DFT results

Task: estimate the PBEsol result for orthorhombic Pca2₁ HfO2 (on a (011) polar-phase template at -1% epitaxial strain, each phase in its own minimum-energy orientation) (remark: not checked against measurements).
Answer: ΔE vs. polar Pca21 film 0.0 meV per formula unit